DFT results

MgAg2Se4 (space group I41/a)
functional: PET-OMAD-S (machine-learned potential)
energy of formation: -0.25 eV per atom

In2GaAs2Sb (space group P-3m1), +2.25% shear strain between [0001] and [1-100]
functional: DFT-r2SCAN
mean distance to the nearest neighbour: 2.778 Å
shortest distance from Sb to its first shell of neighbours: 3.032 Å
longest distance from Sb to its first shell of neighbours: 3.101 Å

Cs2GeS3 (space group C2/m)
functional: r2SCAN+D3(BJ)-ATM
mean electron mass: 1.69 electron masses

RbAlSi (space group P63/mmc), at the lattice parameters of KAlSi
functional: DFT (LDA)
calculated band gap: 0.19 eV

InAl2NAs2 (space group P3m1), +1.5% biaxial strain parallel to (0001)
functional: vdW-DF3-opt2
volume: 20.9 Å³ per atom

Zr3Au2In (space group P4/mmm)
functional: DFT-HSE06
remark: without LO-TO splitting
top optical phonon: 185 cm⁻¹

InAl4N2As3 (space group R3m)
functional: DFT-HSE06
calculated band gap: 0.00 eV

Li2Be2PAs (space group P4mm)
functional: SCAN
calculated smallest direct gap: 1.805 eV

ordered Sn0.4Si0.4Ge0.2 (space group Cm)
functional: DFT-HSE06
mean electron mass: 0.14 electron masses

MgTi2O4 spinel (space group Fd-3m), (110)-plane biaxial strain: +3%, cell clamped out of plane
functional: LDA+U
density of states within about 0.4 eV of the Fermi level: 0.599 states/eV per atom

VRh2Ni (space group P4/mmm), at the lattice parameters of TiRh2Ni
functional: DFT-r2SCAN
remark: doubtful
lowest optical phonon at the zone centre (negative if imaginary): 119.8 cm⁻¹

MoPt4 (space group I4/m), +1% biaxial strain parallel to (001)
functional: WC
calculated band gap: 0.00 eV